Computed values

Within PBEsol, SnAs(10-10) surface (space group P6_3/mmc) (3.4 Å film) (remark: doubtful) is found to have a work function of 4.62 eV.

Ni2Si(111) surface (space group Fm-3m) (9.1 Å film) was studied in PBEsol, where its work function equals 4.69 eV. When Ni2Si (Pnma) is measured, the work function is 4.9 eV.

Within HSE06, Pt8PdAl2(001) surface (space group C2/m) (11.9 Å film) is found to have a work function of 4.96 eV.

Within r2SCAN+D4+SOC, Ba3Au(11-20) surface (space group R-3m) (11.5 Å film) is found to have a work function of 2.38 eV.

BaMgGaSn2(100) surface (space group I-4m2) (7.0 Å film) was studied in PBEsol, where its work function equals 3.45 eV.

LaPt2Zn4(001) surface (space group P4_2/mnm) (10.5 Å film) was studied in WC, where its work function equals 3.67 eV.

Within vdW-DF-cx, NbNiSi(001) surface (space group Pnma) (3.5 Å film) (remark: doubtful) is found to have a work function of 3.98 eV.

Sc4CP2(010) surface (space group Pbam) (5.2 Å film) was studied in vdW-DF3-opt2, where its work function equals 3.39 eV.

The (110) surface of BaPdGa (space group P213) (9.6 Å film) was studied in PBEsol, where its work function equals 2.38 eV.

TaCo2B4(001) surface (space group Immm) (6.2 Å film) was studied in r²SCAN, where its work function equals 5.01 eV.

Within r2SCAN+rVV10, SnC(11-20) surface (space group R-3m) (7.1 Å film) is found to have a work function of 4.10 eV.

Within LDA, Sc2BiO2(101) surface (space group I4/mmm) (7.0 Å film) (remark: doubtful: the k-mesh, or the interpolation on it, may be too coarse) is found to have a work function of 3.29 eV.

Within HSE06, NbPtSi(010) surface (space group Pnma) (9.5 Å film) is found to have a work function of 4.62 eV.

Within HISS+SOC, ZrIrCoZn(110) surface (space group F-43m) (10.8 Å film) is found to have a work function of 4.08 eV.

An iodine dopant on a tellurium site (I_Te) (next to 3 Ge and 3 Sc) in a sheet of ScGeTe3 (1 in 12) was studied in r²SCAN, where its work function equals 5.50 eV.

ScZrRuAg(110) surface (space group P4mm) (9.0 Å film) was studied in HSE06, where its work function equals 3.93 eV.

Within HSE06, Pt4AgCu5(101) surface (space group P4/mmm) (8.1 Å film) is found to have a work function of 4.74 eV.

Pd2Ni6N(111) surface (space group Fm-3m) (12.7 Å film) was studied in PBEsol, where its work function equals 5.28 eV.

Within SCAN+rVV10, Au6GeBi2(0001) surface (space group P-3m1) (11.6 Å film) is found to have a work function of 5.05 eV.

Within HISS, Ta3MoN4(110) surface (space group P2/m) (7.5 Å film) is found to have a work function of 4.45 eV.

The (110) surface of MgLaCuZn (space group F-43m) (7.3 Å film) was studied in PBEsol, where its work function equals 3.17 eV.

Within HSE06, NbPd7(100) surface (space group I4/mmm) (3.9 Å film) is found to have a work function of 4.75 eV.

Within r²SCAN, Ag2AlTe3(010) surface (space group Cc) (13.3 Å film) is found to have a work function of 5.61 eV.

Fe3Co2Ni(110) surface (space group P4mm) (6.9 Å film) was studied in PBEsol, where its work function equals 4.74 eV.